## K2InGaH4 (space group Amm2)
PBEsol0 results
bulk modulus: 19 GPa

## Z phase (CrTaN)
DFT (LDA) results
volume: 10.7 Å³ per atom

## Ir<sub>2</sub>CuCr<sub>3</sub>Zr<sub>6</sub> (space group Cmmm)
DFT (PBEsol) results
formation energy: -0.26 eV per atom

## Ba4Tl3InBi3As (space group Cm)
DFT (PBEsol) results
calculated band gap: 0.62 eV

## Bi2SSeTe (space group P2/m)
rVV10 results
formation energy: -0.38 eV per atom

## RuO<sub>2</sub> (ruthenium dioxide) (space group P4<sub>2</sub>/mnm), biaxially strained by +1% in the (110) plane
DFT (r2SCAN) results
phonon-limited resistivity at 300 K: 31.8 μΩ cm
measured: unstrained RuO2 (P42/mnm): resistivity = 50 μΩ cm (approximate value)

## Zr<sub>2</sub>TiMgC (space group P4/mmm), fixed MgScZr<sub>2</sub>C cell
MS-B86bl results
density of states within about 0.2 eV of the Fermi level: 0.582 states/eV per atom

## ZnMo<sub>2</sub> (space group P-3m1)
DFT (PBEsol) results
resistivity times mean free path, ρλ (mean over directions): 12.45 10⁻¹⁶ Ω m²
resistivity times mean free path, ρλ (in the basal plane): 11.42 10⁻¹⁶ Ω m²
resistivity times mean free path, ρλ (along c): 15.19 10⁻¹⁶ Ω m²
Poisson's ratio (Hill average): 0.356
longitudinal speed of sound in a polycrystal: 5.689 km/s
transverse speed of sound in a polycrystal: 2.689 km/s